Computed values

O-site N dopant in a-InGaZnO₄ (270 K/ps quench), charge +1, as N bonded to an O, with O bonded to In at 2.09 Å, In at 2.25 Å, and N bonded to Ga at 1.89 Å, In at 2.20 Å, In at 2.30 Å | r²SCAN (remark: a learned potential made the glass) | oxygen–nitrogen bond length: 1.527 Å | highest harmonic vibrational frequency of the defect atoms (host fixed): 783 cm-1 | net Bader charge of that oxygen atom: -0.89 e | net Bader charge of that nitrogen atom: -0.91 e